Simulation summary

crystal & space group & case & theory & remark & result \\
\hline
SeF & P1, triclinic & - & r2SCAN+rVV10 and r2SCAN & signs depend on the cell's orientation & piezoelectric tensor component e$_{21}$ 0.04 C m⁻²; piezoelectric tensor component e$_{22}$ -0.03 C m⁻²; piezoelectric tensor component e$_{23}$ -0.01 C m⁻²; piezoelectric tensor component e$_{24}$ -0.03 C m⁻²; piezoelectric tensor component e$_{25}$ -0.01 C m⁻²; piezoelectric tensor component e$_{26}$ -0.02 C m⁻² \\
ordered Hg$_{0.5}$Cd$_{0.5}$Te & Cm, monoclinic & - & r2SCAN+rVV10 and r2SCAN & - & maximum thickness-shear-mode (TSM) coupling coefficient k² 0.3 %; max. e31,f (clamped film) 0.11 C m⁻²; highest piezoelectric harvester figure of merit 0.1 GPa \\
CaLaAsTe & R3m, rhombohedral & - & r2SCAN+rVV10 & - & maximum phonon frequency 235 cm^-1; frequency of the highest longitudinal optical (LO) mode at the Γ point 234 cm^-1; mean vibrational frequency 127 cm^-1; equivalent Debye temperature for the first phonon frequency moment 243 K; largest gap in the phonon spectrum 0 cm^-1; ZPE 23.6 meV atom⁻¹ \\
K$_4$Na$_2$TeO$_6$ & P2$_1$/c, monoclinic & - & DFT-r2SCAN & - & electronic dielectric constant 2.84; ionic part of the relative permittivity 6.39; index of refraction 1.69; optical anisotropy Δn 0.018; normal-incidence reflectivity from ε$_∞$ 0.065; electronic polarizability 18.1 Å³ per formula unit \\
Ga4SiO8 & C2/m & - & DFT-r2SCAN & - & one-dimensional rms displacement of Ga atoms at 0 K 0.035 Å; one-dimensional rms displacement of Si atoms at 0 K 0.042 Å; one-dimensional rms displacement of O atoms at 0 K 0.052 Å \\
LiNbO2 & R3m & holes & r2SCAN with spin–orbit coupling & - & maximum S²σ/τ at room temperature 3.8 ×10¹⁰ W/(m K² s); maximum S²σ/τ at 600 K 10 ×10¹⁰ W/(m K² s); maximum S²σ/τ at 900 K 24 ×10¹⁰ W/(m K² s) \\
Mg2V2O7 & P-1 & electrons & r2SCAN with spin–orbit coupling & The electrons are so heavy that they may hop rather than move in bands, which the calculation assumes & maximum S²σ/τ at room temperature 4.4 ×10¹⁰ W/(m K² s); maximum S²σ/τ at 600 K 4.9 ×10¹⁰ W/(m K² s); maximum S²σ/τ at 900 K 4.5 ×10¹⁰ W/(m K² s) \\
Y$_3$InO$_6$ & R$\bar{3}$, rhombohedral & - & DFT-r2SCAN & - & thermal-expansion term (dE_g/dT)_TE at room temperature -0.12 meV/K; zero-point lattice expansion (ZPLE) contribution to the band gap ZPR -37 meV; band gap shift at room temperature due to zero-point and thermal lattice expansion -55 meV \\
Ba$_5$O(PO$_4$)$_3$ & P6$_3$/m, hexagonal & - & DFT-r2SCAN & - & average second-order on-site IFC of Ba atoms 105 N/m; average second-order on-site IFC of P atoms 980 N/m; average second-order on-site IFC of O atoms 280 N/m \\
Sr$_2$Ag$_2$SeSF$_2$ & P4mm, tetragonal & - & DFT-r2SCAN & signs depend on the cell's orientation & second-harmonic generation coefficient d31 1.32 pm/V; second-harmonic generation coefficient d33 0.65 pm/V \\
zinc selenide & R3m, rhombohedral & - & DFT-r2SCAN & - & effective e$_{33}$ along the optimum direction 0.05 C m⁻²; maximum d$_{33}$ over all directions 0.6 pC/N; largest piezoelectric shear constant d 1.4 pC/N; unsigned hydrostatic piezo coefficient d$_h$ 0.5 pC/N; maximum longitudinal g coefficient 7.7 mV m/N; largest electromechanical coupling k_t² 0.0 % \\
Ba$_5$Sn$_3$ & I4/mcm, tetragonal & p-type carriers & r2SCAN with spin–orbit coupling & The undoped crystal's own electrons and holes change the coefficient by 10 μV/K or more up to 10²⁰ per cm³ at 300 K, up to 10²⁰ at 600 K and up to 10²¹ at 900 K, and the second set's often at heavier doping and lower temperature too. Those values hang on the overlap, and on giving electrons and holes the same relaxation time. r2SCAN can close a real gap. HSE06 gives these bands no gap & Seebeck coefficient S at T = 600 K and doping concentration 1e+18 cm⁻³ 36 μV K⁻¹; Seebeck coefficient S at T = 600 K and doping concentration 1e+19 cm⁻³ 37 μV K⁻¹; Seebeck coefficient S at T = 600 K and doping concentration 1e+20 cm⁻³ 45 μV K⁻¹; Seebeck coefficient S at T = 600 K and doping concentration 1e+21 cm⁻³ 25 μV K⁻¹ \\